formula; space group; theory; enthalpy of mixing ΔH_mix from the F-43m end members AgInSn and AuInSn [meV/atom]
Sn2In2AuAg; P-4m2, #115; r2SCAN meta-GGA; 2.303